Computed values

According to LAK on r²SCAN geometries, an In atom (bonded to 5 O; 4.00 Å from the defect) at interstitial H (charge -1; as a hydroxyl; nearest metals In at 2.6 Å, In at 2.7 Å, In at 2.7 Å, In at 2.7 Å and In at 2.9 Å) in amorphous In2O3 (a-In2O3) (remark: such values missed their lab check, which had only other elements; a learned potential made the glass; it may ionize in a larger cell; metals trap two of the electrons, and in HSE06 such forms are almost never as stable as charge +1) has a ¹¹⁵In quadrupolar coupling constant C_Q of -116 MHz.